Simulation summary

Formula; Symmetry; Method; Remark; Result
Cu2HgS2Se2Si; C2, #5; HSE06 + spin-orbit coupling; -; "undoped Seebeck coefficient (best conducting, 600 K) -352 μV/K; undoped Seebeck coefficient (best conducting, 900 K) -356 μV/K; undoped Seebeck coefficient (second, 600 K) -606 μV/K; undoped Seebeck coefficient (second, 900 K) -411 μV/K; undoped Seebeck coefficient (third, 600 K) -793 μV/K; undoped Seebeck coefficient (third, 900 K) -433 μV/K"
BTe; R-3m; r²SCAN + spin-orbit coupling; -; undoped Seebeck coefficient (900 K) -133 μV/K
RhB; P63/mmc; r²SCAN + spin-orbit coupling; The undoped crystal's own electrons and holes change the coefficient by 10 μV/K or more up to 10²¹ per cm³ at 300 K, up to 10²¹ at 600 K and up to 10²¹ at 900 K, and the second set's often at heavier doping and lower temperature too. Those values hang on the overlap, and on giving electrons and holes the same relaxation time. r2SCAN can close a real gap. HSE06 gives these bands no gap; "undoped Seebeck coefficient (a, 300 K) 1 μV/K; undoped Seebeck coefficient (a, 600 K) 3 μV/K; undoped Seebeck coefficient (a, 900 K) 5 μV/K; undoped Seebeck coefficient (c, 300 K) -2 μV/K; undoped Seebeck coefficient (c, 600 K) -4 μV/K; undoped Seebeck coefficient (c, 900 K) -7 μV/K"
Bi2In2Se5; P-3m1, #164; HSE06 + spin-orbit coupling; -; "undoped Seebeck coefficient (300 K) 10 μV/K; undoped Seebeck coefficient (600 K) 13 μV/K; undoped Seebeck coefficient (900 K) 8 μV/K"
KSnAs; P63mc; HSE06 + spin-orbit coupling; -; "undoped Seebeck coefficient (600 K) -370 μV/K; undoped Seebeck coefficient (900 K) -246 μV/K"
AsGa3Se2Te; Cm, #8; HSE06 + spin-orbit coupling; -; "undoped Seebeck coefficient (best conducting, 600 K) -171 μV/K; undoped Seebeck coefficient (best conducting, 900 K) -140 μV/K; undoped Seebeck coefficient (second, 600 K) -565 μV/K; undoped Seebeck coefficient (second, 900 K) -408 μV/K; undoped Seebeck coefficient (third, 600 K) -696 μV/K; undoped Seebeck coefficient (third, 900 K) -485 μV/K"
Mg3Ta6O11; P-3m1; r²SCAN + spin-orbit coupling; The undoped crystal's own electrons and holes change the coefficient by 10 μV/K or more up to 10¹⁹ per cm³ at 600 K and up to 10²⁰ at 900 K, and the second set's often at heavier doping and lower temperature too. Those values, of which some even have their sign reversed, hang on the gap, and on giving electrons and holes the same relaxation time. r2SCAN usually makes a gap too narrow. HSE06 gives these bands a gap of 1.17 eV; "undoped Seebeck coefficient (300 K) -128 μV/K; undoped Seebeck coefficient (600 K) -96 μV/K; undoped Seebeck coefficient (900 K) -80 μV/K"
In2GeS4; Pnma; r²SCAN + spin-orbit coupling; The undoped crystal's own electrons and holes change the coefficient by 10 μV/K or more up to 10¹⁸ per cm³ at 900 K, and the second set's often at heavier doping and lower temperature too. Those values hang on the gap, and on giving electrons and holes the same relaxation time. r2SCAN usually makes a gap too narrow. HSE06 gives these bands a gap of 1.30 eV; "undoped Seebeck coefficient (600 K) -446 μV/K; undoped Seebeck coefficient (900 K) -318 μV/K"